DFT results

* IrRb<sub>3</sub>O<sub>4</sub> (space group I4/mmm), Pt<sub>Ir</sub> defect, 1/4 substitution: r²SCAN (remark: doubtful) energy of substitution 1.24 eV
* MoNb<sub>7</sub> (space group P4/mmm), neutral V<sub>Nb</sub> defect (site 4 of 4), simulation box of 32 atoms: HSEsol electronic DOS in a window of about ±0.4 eV centered on the Fermi energy 1.065 states/eV per atom